formula; space group; case; functional; remark; result
calcium manganese bromide Ca2MnBr6; -; neutral vacancy on the Br sublattice (next to 3 Ca) in a sheet, 27-atom supercell; PBEsol; -; "net spin moment of the cell 14 μB; largest spin moment on one atom 4.315 μB"
CsCrTe2; R3m; neutral Cr-on-Te antisite (site 1 of 2), 28-atom cell; r²SCAN; -; "mean outward shift of the defect site's first shell of neighbours 0.417 Å; largest shift of a host atom 0.426 Å"
zirconium ruthenium antimonide Zr5RuSb3; P6_3/mcm; neutral Ru antisite on the Zr site (7-fold site), 36-atom simulation cell, with respect to the elemental phases; r²SCAN; -; defect formation energy 1.35 eV
tantalum chromium germanide TaCrGe; -; (10-10) slab, film thickness ~12 Å, plane indexed on the ordered lattice, Nb replacing the outermost Ta atoms; HISS; -; calculated band gap 0.00 eV
Hf2ZrS4Se2; P1; -; r2SCAN+D3(BJ)-ATM; -; "calculated widest gap near the Fermi level 1.080 eV; calculated gap between filled and empty levels 1.080 eV"
Hf4In2BN; P-3m1; -; HSEsol; -; density of states within about 0.4 eV of the Fermi level 0.291 states/eV per atom
Sn-Hg-Bi compound Sn2HgBi2; P-1; (100) slab, 8.8-Å-thick slab; r²SCAN; doubtful: it includes the strain energy of another functional's geometry; surface energy 0.31 J/m²
hafnium ruthenium germanide HfRuGe; Cc; substitutional Bi on the Ge site (next to 3 Hf and 6 Ru), 1 out of 12; PBEsol; -; substitution energy 2.37 eV
scandium titanium ruthenium silicide Sc2TiRu3Si3; Amm2; (010) slab, 5.8-Å-thick slab; rev-vdW-DF2; -; density of states within about 0.2 eV of the Fermi level 0.887 states/eV per atom
Hf-Pt-Ni-In compound HfPtNiIn; -; (110) slab, ~9 Å thick, outermost In replaced by Cd; optB88-vdW; -; work function 4.40 eV
Pt2GeSi2; P2_1/m; -; PBEsol; -; bulk modulus 146 GPa
Rb3KZnP2; R3m; Se substituting for P (5-fold site), 25% Se; r²SCAN; -; "lattice constant a 5.942 Å; lattice constant c 26.98 Å; mean distance from the doped site to its nearest neighbour 2.365 Å; change in volume per atom 5.096 %"
molybdenum chromium platinum nitride Mo2CrPtN; P4/mmm; neutral vacancy on the Pt sublattice, 30-atom supercell; PBEsol; -; "density of states within about 0.4 eV of the Fermi level 0.829 states/eV per atom; spin polarisation near the Fermi level 0.93 %; net spin moment of the cell 4.207 μB; largest spin moment on one atom 1.454 μB"
calcium zirconium fluoride CaZrF6; Cmme; -; HISS; -; "calculated widest gap near the Fermi level 9.773 eV; calculated gap between filled and empty levels 9.773 eV"
GaAlNP; Pmn2_1; neutral interstitial Al, 32-atom simulation cell, with respect to the elemental phases; MS-B86bl; doubtful: it includes the strain energy of another functional's geometry; defect formation energy 2.88 eV
ZrPt2Se3Te3; Cm; -; GAM; -; density of states within about 0.4 eV of the Fermi level 0.348 states/eV per atom